DFT results

1. Zr₃HfO₈ [Pmm2]: TPSS electron effective mass 0.82 m_0
2. KTlMnSnI₆ [R3], at the lattice parameters of TlAgMnSnI₆: PBEsol+DMFT largest persistent d-electron local moment in the paramagnet 4.841 Bohr magnetons, largest equal-time local magnetic moment of any d shell 4.858 Bohr magnetons
3. Ta [Im3̄m], +1% (111) biaxial strain: DFT (PBEsol) near-Fermi-level density of states (DOS, window half-width ≈ 0.2 eV) 1.355 states/eV per atom, Fermi velocity averaged over the Fermi surface 5.943 10⁵ m/s, elastic strain energy 3.538 meV/atom, direction-averaged in-plane stress σ_ip (positive for tension) 2.883 GPa
4. Ni₃GeS₄ [Pmm2]: PBEsol+DMFT largest persistent d-electron local moment in the paramagnet 0.265 Bohr magnetons, largest equal-time local magnetic moment of any d shell 1.088 Bohr magnetons, quasiparticle mass enhancement 1/Z 1.724
5. Ba3Nb2TiO9 [P-3m1], at 20 GPa: r2SCAN meta-GGA V/N 12.3 Å^3/atom
6. tetragonal HfO₂, +3% shear deformation between [001] and [110]: HSE06 hybrid DFT (remark: doubtful: two programs disagree under PBEsol) mean distance to the closest neighbouring atom 2.048 angstrom, shortest bond length from O to its first coordination sphere 2.048 angstrom, longest O bond length in the first coordination shell 2.056 angstrom
7. Ga₄PAsSb₂ [Amm2], pressurized to 1 GPa: TM (remark: doubtful: the cell isn't fully relaxed) median optical transition energy 3.568 eV
8. NbW₂Re₄ [I4mm]: PET-OMat-S (machine-learned potential) lowest q = 0 optical phonon frequency ν_opt (minus sign if imaginary) 65.30 cm⁻¹